First-principles data

Compound, System, Functional, Displacement of C from the lattice site [Å]
wurtzite zinc oxide, "C_{O} defect, off-site C (C_i-vacancy-like), q = +3, total spin moment 1 μB", r2SCAN, 1.32